Simulation summary

r2SCAN, of the electrons alone, at long wavelengths predicts that monoclinic K2NbO4H (Cc) has an index of refraction (n) of 1.921 and a birefringence of 0.236.
DFT (r2SCAN) predicts that orthorhombic ordered In0.5Ga0.5N (Pna2_1) (remark: without LO-TO splitting) has a highest-frequency Γ mode without LO–TO splitting of 666 cm-1.
HSE06+D3 predicts that monoclinic ordered BiSI0.5Br0.5 (P2/c) has a calculated minimum vertical gap between the valence and conduction bands of 1.76 eV, a density of 6.09 g/cc and an E_compound − E_competing phases of 84 meV/atom.
DFT (r2SCAN) gives rhombohedral WCdPb2O6 (R3) a net spin moment of 0.00 Bohr magnetons per atom.